Calculated properties

Formula & Space group & System & Theory & Remark & Result \\
\hline
chalcopyrite cadmium germanium arsenide & - & gallium substitutional on cadmium, doped with 25% gallium & PBEsol & - & computed HOMO-LUMO gap 0.000 eV \\
Sn2Ge5Si5 & Pm, #6 & neutral germanium vacancy (site 3 of 5), 24-atom supercell & r2SCAN & - & computed HOMO-LUMO gap 0.000 eV \\
ordered Sn0.125Si0.375Ge0.5 & P-43m, #215 & neutral germanium vacancy, 32-atom supercell & PBE & - & computed HOMO-LUMO gap 0.000 eV \\
ordered Si0.125Ge0.875 & P-43m, #215 & - & PBEsol & - & computed HOMO-LUMO gap 0.000 eV \\
Cu2ZnSnS4 (CZTS) & I-4, #82 & antimony substitutional on zinc, 1-in-4 doping, with -1.6% equibiaxial strain parallel to (001) & LDA & - & computed HOMO-LUMO gap 0.000 eV \\
Ga5BAs6 & Pmm2 & neutral As vacancy (site 1 of 4), 24-atom cell & LAK & - & computed HOMO-LUMO gap 0.000 eV \\
YPtSb (yttrium platinum antimonide) & F-43m, #216 & lead substitutional on antimony, 1-in-8 replacement & PBEsol & - & computed HOMO-LUMO gap 0.000 eV \\
SiGe & P-3m1 & P substituting for Ge (site 2 of 3), 1 in 24 & LDA & - & computed HOMO-LUMO gap 0.000 eV \\
Rb4MoS4 & P-43m, #215 & - & HSE06 & - & computed HOMO-LUMO gap 1.524 eV; max. atomic spin moment m_s 1.171 Bohr magnetons \\
Bi2GeO5 & Cmc2_1, #36 & antimony substitutional on germanium, 1-in-4 replacement & HSE06 & - & computed HOMO-LUMO gap 1.319 eV; net spin magnetization integrated over the cell 1 Bohr magnetons; max. atomic spin moment m_s 0.209 Bohr magnetons \\
ordered MoSe1.5Te0.5 & P3m1, #156 & neutral fluorine interstitial, 24-atom supercell & HSE06 & - & computed HOMO-LUMO gap 0.359 eV; net spin magnetization integrated over the cell 0.998 Bohr magnetons; max. atomic spin moment m_s 0.220 Bohr magnetons \\
In3NP2 & P3m1, #156 & silicon substitutional on nitrogen, 1-in-4 replacement & PBEsol & - & computed HOMO-LUMO gap 0.000 eV \\
Cu2ZnGeTe4 & I-42m, #121 & manganese substitutional on copper, 1-in-8 replacement & LDA & doubtful: the moment doesn't fit the electron count, so bands are partly filled on this k-mesh & computed HOMO-LUMO gap 0.000 eV \\
AlS (aluminum monosulfide) & P6_3mc, #186 & bromine substitutional on sulfur (site 1 of 4), 1-in-24 replacement & r2SCAN+D3(BJ) & - & computed HOMO-LUMO gap 0.000 eV \\
HfTe2 (hafnium ditelluride) & Fd-3m, #227 & indium substitutional on hafnium, 1-in-16 replacement & r2SCAN & - & computed HOMO-LUMO gap 0.000 eV \\
defect pyrochlore silver antimonate & - & gold substitutional on silver, 1-in-8 replacement & LDA+U & - & computed HOMO-LUMO gap 0.000 eV \\
ordered Ga0.5Al0.5P0.875As0.125 & P3m1, #156 & germanium substitutional on phosphorus (site 3 of 7), doped with 14.3% germanium & PBE0 & - & computed HOMO-LUMO gap 0.000 eV \\
ordered In0.5Al0.5As0.75Sb0.25 & R3m, #160 & silicon substitutional on antimony, 1-in-4 replacement & PBE & doubtful: the moment doesn't fit the electron count, so bands are partly filled on this k-mesh & computed HOMO-LUMO gap 0.000 eV \\
Ca4Al6O13 & I-43m & N substituting for O (3-fold site), 7.69% N & PBE0@PBE & - & computed HOMO-LUMO gap 3.957 eV; net spin magnetization integrated over the cell 1 Bohr magnetons; max. atomic spin moment m_s 0.282 Bohr magnetons \\
Zn6S5Te & P3m1, #156 & bromine substitutional on sulfur (site 4 of 5), 1-in-20 replacement & PBEsol & - & computed HOMO-LUMO gap 0.000 eV \\
CaGa4O7 & C2/c, #15 & neutral gallium vacancy (site 1 of 2), 24-atom supercell & PBE0@PBE & - & computed HOMO-LUMO gap 2.153 eV; net spin magnetization integrated over the cell 3 Bohr magnetons; max. atomic spin moment m_s 0.455 Bohr magnetons \\
Zn5HgSe2Te4 & P3m1, #156 & antimony substitutional on tellurium (site 3 of 4), doped with 25% antimony & PBEsol+D3(BJ) & - & computed HOMO-LUMO gap 0.000 eV \\
CdMg4O5 & I-4m2 & N substituting for O (site 3 of 3), 20% N & HSEsol & - & computed HOMO-LUMO gap 0.000 eV; net spin magnetization integrated over the cell 1 Bohr magnetons; max. atomic spin moment m_s 0.718 Bohr magnetons \\
ordered Sn0.25Ge0.75S0.25Se0.75 & Pm, #6 & gallium substitutional on germanium (next to 1 S and 2 Se), 1-in-12 replacement & LDA & - & computed HOMO-LUMO gap 0.000 eV \\
double perovskite Ba2ScNbO6 & - & titanium substitutional on niobium, doped with 25% titanium & RPBE & - & computed HOMO-LUMO gap 0.000 eV \\
ordered In0.5Ga0.5Se0.5Te0.5 & R3m, #160 & (0001) biaxial strain ε_∥ = +1%, ordered-cell indexing & HSE06@PBE & - & computed HOMO-LUMO gap 0.182 eV \\
rock salt lead telluride & - & neutral tellurium vacancy, 32-atom supercell & revPBE & - & computed HOMO-LUMO gap 0.087 eV \\
B4AlNSb4 & Cm, #8 & - & HSE06 & - & computed HOMO-LUMO gap 0.188 eV \\
Ga5AlAs4Sb2 & P1, #1 & cadmium substitutional on gallium (site 3 of 5), 1-in-10 replacement & r2SCAN & - & computed HOMO-LUMO gap 0.000 eV \\
TiSnS3Se & P3m1 & V substituting for Ti, 1 in 4 & PBE & doubtful: the moment doesn't fit the electron count, so bands are partly filled on this k-mesh & computed HOMO-LUMO gap 0.000 eV \\
ordered In0.25Ga0.75Sb & R3m, #160 & tin substitutional on gallium (site 2 of 3), 1-in-12 replacement & r2SCAN & - & computed HOMO-LUMO gap 0.000 eV \\
Si2CSn & R3m, #160 & neutral silicon vacancy (next to 1 C), 28-atom supercell & LDA & - & computed HOMO-LUMO gap 0.000 eV \\